- AlSb–Ga0.125In0.875As heterointerface grown on GaSb(001): HSE06 with spin–orbit coupling conduction band offset E_c(Ga0.125In0.875As) − E_c(AlSb) -1.388 eV, valence band offset E_v(AlSb) − E_v(Ga0.125In0.875As) 0.151 eV, calculated E_g(AlSb) 1.456 eV, calculated E_g(Ga0.125In0.875As) 0.218 eV
- ZnS0.5625Se0.125Te0.3125–AlP0.0625As0.9375 heterointerface grown on GaAs(110): HSE06 with spin–orbit coupling (remark: this method failed a lab check: barrier for electrons) conduction band offset E_c(AlP0.0625As0.9375) − E_c(ZnS0.5625Se0.125Te0.3125) 0.078 eV
- AlAs0.5625P0.4375/GaAs on GaAs(001): HSE06 with spin–orbit coupling conduction band offset E_c(GaAs) − E_c(AlAs0.5625P0.4375) 0.120 eV, valence band offset E_v(AlAs0.5625P0.4375) − E_v(GaAs) -0.730 eV, calculated E_g(AlAs0.5625P0.4375) 1.914 eV, calculated E_g(GaAs) 1.304 eV
- AlN–In0.0625Al0.6875Ga0.25N heterointerface grown on AlN(0001): HSE06 with spin–orbit coupling conduction band offset E_c(In0.0625Al0.6875Ga0.25N) − E_c(AlN) -0.859 eV, calculated E_g(AlN) 5.636 eV, calculated E_g(In0.0625Al0.6875Ga0.25N) 4.302 eV